{"formula": "TaAu3", "sg": "Pmmn", "xc": "r2SCAN+rVV10", "theoretical band gap [eV]": 0.0}
{"formula": "Ca5MgTe5S", "sg": "Cm", "case": "+0.75% isotropic strain within the (100) plane", "xc": "HSE12", "theoretical band gap [eV]": 2.7}
{"formula": "CuAuSn", "sg": "I4/mmm", "case": "uniaxial ε_[100] = +3.6%, ε⊥ = 0", "xc": "SevenNet-l3i5 (machine-learned potential)", "E_strain [meV/atom]": 7.990, "σ_uniaxial (tensile > 0) [GPa]": 3.610}
{"formula": "OsS2Cl12", "sg": "C2/m", "xc": "rVV10", "ρ [g/cm3]": 2.914, "average nearest-neighbor distance [angstrom]": 2.211, "unit-cell edge length a [angstrom]": 13.01, "unit cell dimension b [angstrom]": 10.60, "length of lattice vector c [angstrom]": 5.916, "β (conventional cell) [degrees]": 108.4}
{"formula": "Ag2CuAl6", "sg": "Immm", "xc": "MACE-MPA-0 (machine-learned potential)", "average volume per atom [Å³/atom]": 18}
{"formula": "C5H9NO3S", "sg": "P1", "xc": "PBEsol+D3(BJ)", "theoretical band gap [eV]": 3.6}
{"formula": "Mg2Sc6O", "sg": "Fm-3m", "case": "3 GPa", "xc": "MS-B86bl", "theoretical band gap [eV]": 0.0}
{"formula": "ordered TaGa0.75Al0.25", "sg": "Pmm2", "case": "+0.5% [001] uniaxial strain", "xc": "PBEsol", "DOS within ~0.2 eV of EF [states/eV per atom]": 0.237, "E_strain [meV/atom]": 0.298, "σ_uniaxial (tensile > 0) [GPa]": 1.108}
{"formula": "Pb2HfZrO6", "sg": "Fm-3m", "xc": "AM05", "electron effective mass [m₀]": 0.27}
{"formula": "BaAg2Pd", "sg": "Cmcm", "xc": "TPSS", "DOS within ~0.2 eV of EF [states/eV per atom]": 0.381}
{"formula": "Cs2Ca2PAs", "sg": "P4mm", "xc": "LAK", "average volume per atom [Å³/atom]": 36}
{"formula": "MnRh5Co2", "sg": "I4/mmm", "xc": "PBEsol", "speed of sound (shear waves, polycrystal) [km/s]": 3.556, "Debye temperature ΘD from the average sound velocity [K]": 505.8}